Simulation summary

Compound	Space group	Theory	Result
C5H12BaCl2O11P2	C2/m	r²SCAN+rVV10	quadrupole coupling size (Cl) 76.4 MHz; highest NQR line (Cl) 38.2 MHz
orthorhombic CaLaCo	Cmcm	r2SCAN meta-GGA	quadrupole coupling size (La) 15.3 MHz; highest NQR line (La) 3.26 MHz; field gradient Vzz (Co) -1.89 ×10²¹ V/m²; field gradient's asymmetry (Co) 0.34; quadrupole coupling size (Co) 19.2 MHz; highest NQR line (Co) 4.06 MHz
monoclinic CsCoCrF6	C2/m	r²SCAN+U	quadrupole coupling size (Co) 90.5 MHz; highest NQR line (Co) 18.6 MHz
NaLiPuCl5	C2/c	r²SCAN+U	quadrupole coupling size (Li) 0.025 MHz; highest NQR line (Li) 0.014 MHz
tetragonal V2CrNi	P4/mmm	r2SCAN meta-GGA	quadrupole coupling size (Cr) 9.60 MHz; highest NQR line (Cr) 4.80 MHz; field gradient Vzz (Ni) 1.62 ×10²¹ V/m²; field gradient's asymmetry (Ni) 0.00; quadrupole coupling size (Ni) 6.33 MHz; highest NQR line (Ni) 3.17 MHz
monoclinic Mn(NH3)2Br2	C2/m	r²SCAN+U+rVV10	quadrupole coupling size (N) 2.84 MHz; highest NQR line (N) 2.16 MHz; field gradient Vzz (Br) -10.1 ×10²¹ V/m²; field gradient's asymmetry (Br) 0.21; quadrupole coupling size (Br) 75.4 MHz; highest NQR line (Br) 38.0 MHz
rhombohedral BaZn(SeO4)2	R-3	r2SCAN meta-GGA	quadrupole coupling size (Zn) 1.89 MHz; highest NQR line (Zn) 0.567 MHz; field gradient Vzz (Se) -0.57 ×10²¹ V/m²; field gradient's asymmetry (Se) 0.00
monoclinic MgB2S4O16	C2/c	r2SCAN meta-GGA	quadrupole coupling size (B) 0.363 MHz; highest NQR line (B) 0.187 MHz
orthorhombic Mg2NiRhSb2	Ibam	r2SCAN meta-GGA	quadrupole coupling size (Sb) 190 MHz; highest NQR line (Sb) 56.9 MHz
tetragonal SrMnIrSi2	I-4m2	r2SCAN meta-GGA	quadrupole coupling size (Mn) 4.20 MHz; highest NQR line (Mn) 1.26 MHz; field gradient Vzz (Si) 2.67 ×10²¹ V/m²; field gradient's asymmetry (Si) 0.47
orthorhombic La2MgZnTe5	Cmc21	r²SCAN+rVV10	quadrupole coupling size (Zn) 11.0 MHz; highest NQR line (Zn) 3.28 MHz
monoclinic CrI2Br	C2/m	r²SCAN+U+rVV10	quadrupole coupling size (I) 736 MHz; highest NQR line (I) 218 MHz; field gradient Vzz (Br) -26.0 ×10²¹ V/m²; field gradient's asymmetry (Br) 0.32; quadrupole coupling size (Br) 194 MHz; highest NQR line (Br) 98.8 MHz